Simulation summary

Within RPBE//rev-vdW-DF2, Hacac on Ir(211) (Hacac: acetylacetone (enol)) (remark: the same calculation in rev-vdW-DF2 missed its lab check) is found to have an adsorbate binding energy (negative = attractive) of -0.80 eV and a ΔEf (vs. CH4(g), H2O(g), H2(g)) of 5.32 eV.